With r2SCAN+D3(BJ), we obtain for Bi3AsSe6 (R3m) (-1% biaxial strain in the (0001) plane) a perpendicular strain ε_⊥ along the (0001) normal of 1.048 %.
Calculations on rhombohedral InGa₅Sb₆ (R3) ((0001)-plane biaxial strain: -2%) with DFT-r2SCAN yield a perpendicular strain ε_⊥ along the (0001) normal of 0.768 %.
With DFT-r2SCAN, we obtain for GaAlAs2 (P3m1) (+1.5% biaxial strain in the (0001) plane) a perpendicular strain ε_⊥ along the (0001) normal of -0.559 %.
Calculations on ScAuO2 (R-3m) (+1% biaxial strain in the (0001) plane) with DFT-r2SCAN yield a perpendicular strain ε_⊥ along the (0001) normal of -0.580 %.
Calculations on GaSb3Se4Te2 (R3m) (+1.6% biaxial strain in the (0001) plane) with r2SCAN+rVV10 yield a perpendicular strain ε_⊥ along the (0001) normal of -1.823 %.
With DFT-r2SCAN, we obtain for trigonal GaAl₅PAs₅ (P3m1) ((0001)-plane biaxial strain: +1.2%) a perpendicular strain ε_⊥ along the (0001) normal of -0.487 %.
Calculations on CuInAl3GaO8 (R3m) (-1.5% biaxial strain in the (0001) plane) with DFT-HSE06 yield a perpendicular strain ε_⊥ along the (0001) normal of 1.059 %.
Calculations on trigonal ordered WS₀.₇₅Se₁.₂₅ (P3m1) ((0001)-plane biaxial strain: +2.4%) with r2SCAN+D3(BJ) yield a perpendicular strain ε_⊥ along the (0001) normal of -0.912 %.
Calculations on rhombohedral PtNi₃O₆ (R3) ((0001)-plane biaxial strain: +3%) with DFT-r2SCAN yield a perpendicular strain ε_⊥ along the (0001) normal of -3.134 %.
With DFT-r2SCAN, we obtain for TaN (P-62m) (-0.8% biaxial strain in the (0001) plane) a perpendicular strain ε_⊥ along the (0001) normal of 0.380 %.
Calculations on rhombohedral ordered In₀.₂₅Al₀.₇₅P₀.₅Sb₀.₅ (R3m) ((0001)-plane biaxial strain: +1%) with DFT-HSE06 yield a perpendicular strain ε_⊥ along the (0001) normal of -0.512 %.
With DFT-r2SCAN, we obtain for MgCdSSe (P3m1) (-0.5% biaxial strain in the (0001) plane) a perpendicular strain ε_⊥ along the (0001) normal of 0.440 %.
Calculations on trigonal In₂AlN₃ (P3̄m1) ((0001)-plane biaxial strain: -0.8%) with DFT-r2SCAN yield a perpendicular strain ε_⊥ along the (0001) normal of 0.343 %.
With DFT-r2SCAN, we obtain for rhombohedral BaPdCuGa (R3m) ((0001)-plane biaxial strain: +3%) a perpendicular strain ε_⊥ along the (0001) normal of -1.359 %.
With DFT-HSE06, we obtain for trigonal NaHf₂N₃ (P3̄m1) ((0001)-plane biaxial strain: +1%) a perpendicular strain ε_⊥ along the (0001) normal of -0.333 %.
With DFT-r2SCAN, we obtain for trigonal In₂GaTe₃ (P3̄m1) ((0001)-plane biaxial strain: +2%) a perpendicular strain ε_⊥ along the (0001) normal of -2.285 %.